Simulation summary

When the (001) facet of ThYLa<sub>22</sub>OTe<sub>46</sub> (P1) is calculated with RPBE (remark: on the OTe11 side of (001), N next to La, H to La and O), the activation barrier E<sub>a</sub> for dissociating gaseous NH<sub>3</sub> on the surface, calculated with the RPBE functional is 0.52 eV, the ΔE‡(NH<sub>3</sub>* dissociation, RPBE) is 1.26 eV and the NH<sub>3</sub> dissociation TS energy (RPBE) is 0.52 eV.
We ran RPBE on the (100) facet of SrBa<sub>3</sub>Ge<sub>2</sub> (P2<sub>1</sub>/m) (remark: on (100), N next to Ba, H to Ba and Ge) and found that its activation barrier E<sub>a</sub> for dissociating gaseous NH<sub>3</sub> on the surface, calculated with the RPBE functional is 0.33 eV, its ΔE‡(NH<sub>3</sub>* dissociation, RPBE) is 0.76 eV and its NH<sub>3</sub> dissociation TS energy (RPBE) is 0.33 eV.